{"formula": "HfZrO4", "sg": "Pc", "case": "C on O's site next to Sc on Hf's site, polar orthorhombic phase, Hf and Zr in alternate (001) planes, charge -1, at a 3-fold site of O, C1 symmetry", "xc": "HSE06 at r2SCAN's lattice", "bond length r(C–O) in the defect centre [Å]": 1.499}
{"formula": "hydroxylated wurtzite ZnO(0001) (5.6 bridging OH/nm²)", "case": "C atom (in C2H3O2; bonded to 2 O and C) of the adsorbed product of the step OH* + AcOH → OAc* + H2O, coverage 0.92 × 10¹⁴ cm⁻²", "xc": "r2SCAN+rVV10", "remark": "the slab has an unscreened polarization field; the product may have lower forms", "interatomic distance between bonded C and O atoms [Å]": 1.26, "interatomic distance between bonded C atoms [Å]": 1.51, "height above the topmost non-hydrogen atom of the adsorbate-free surface [Å]": 1.2}
{"formula": "pristine Pt(111)", "case": "C atom (in C5O5W; bonded to O and W, and to Pt of the surface; one of 3 alike) of the adsorbed product of the step W(CO)6 → W(CO)5* + CO*, coverage 0.94 × 10¹⁴ cm⁻²", "xc": "r2SCAN+rVV10", "remark": "the program warned about the relaxation's electronic state; the product may have lower forms", "interatomic distance between bonded C and O atoms [Å]": 1.17, "interatomic distance between bonded C and W atoms [Å]": 2.14, "C(adsorbate)-Pt(surface) bond distance [Å]": 2.14, "height above the topmost non-hydrogen atom of the adsorbate-free surface [Å]": 2.4}